{"compound": "Sb for Si in plane 4 (site 3, with 4 Si as neighbours) at a contact of amorphous Ni0.50Si0.50 on Si, sample 4", "method": "r2SCAN (VASP, unrelaxed, cells: 4, spin orbit: False)", "impurity segregation energy from the bulk [eV]": -0.8, "n-SBH change [eV]": -1.083}
{"compound": "Ga for Si in plane 1 (site 3, with 2 Ti and 3 Si as neighbours) at a contact of amorphous Ti0.50Si0.50 on Si, sample 15", "method": "HSE06 (our DFT code, unrelaxed, k points: 2)", "impurity segregation energy from the bulk [eV]": -1.10, "n-SBH change [eV]": 0.129}
{"compound": "Si-site P at the junction of amorphous Ti₀.₃₃(Si,Ge)0.67 with Si₀.₅Ge₀.₅ (sample no. 2, layer 1, site no. 1, local environment: 2 Ge, 2 Si)", "method": "r2SCAN (our DFT code, on VASP's structure)", "impurity segregation energy from the bulk [eV]": -0.91, "n-SBH change [eV]": -0.253}
{"compound": "As for Ge in plane 4 (site 3, with 1 Ge and 3 Si as neighbours) at a contact of amorphous Ti0.50(Si,Ge)0.50 on Si0.5Ge0.5, sample 2", "method": "r2SCAN (our DFT code, on VASP's structure)", "impurity segregation energy from the bulk [eV]": -0.33, "n-SBH change [eV]": -0.451}